Calculated properties

r2SCAN gives monoclinic SrGa4O7 (C2/c, No. 15) a calculated min. direct gap of 3.21 eV.